First-principles data

crystal, symmetry, theory, atomic volume [Å^3/atom]
orthorhombic V4Ge2C, "Pbam, No. 55", r2SCAN meta-GGA, 12.8